{"formula": "HfTiC2", "sg": "P4/mmm", "case": "(110) surface, 4.5 Å film", "xc": "DFT-PBEsol", "remark": "doubtful", "work function [eV]": 3.52}
{"formula": "MoAlB MAB phase", "case": "(001) slab, d_slab = 7.7 Å", "xc": "WC", "work function [eV]": 4.21}
{"formula": "CuSnO2", "sg": "P4mm", "case": "sheet, 5 layers", "xc": "PBE+D3(BJ)", "remark": "doubtful", "work function [eV]": 5.15}
{"formula": "Heusler MnCo₂Si", "sg": "Fm3̄m", "case": "(110) slab, d_slab = 5.9 Å", "xc": "DFT-PBEsol", "work function [eV]": 4.83}
{"formula": "FeSb", "sg": "P6₃/mmc", "case": "(112̄0) slab, d_slab = 6.0 Å", "xc": "DFT-PBE", "work function [eV]": 4.47}
{"formula": "AgCuIn₄", "sg": "I422", "case": "(100) slab, d_slab = 13.5 Å", "xc": "DFT-PBEsol", "work function [eV]": 4.06}
{"formula": "RuAl2", "sg": "I4/mmm", "case": "(100) surface, 6.2 Å film", "xc": "RPBE", "work function [eV]": 3.88}
{"formula": "ordered Ge₀.₅SiSn₀.₅C", "sg": "P3m1", "case": "(112̄0) slab, d_slab = 7.0 Å", "xc": "DFT-PBE", "work function [eV]": 4.68}